Simulation summary

## Nb10V in C2/m
DFT-r2SCAN results
mean distance from the V site to its 8 nearest neighbours: 2.808 Å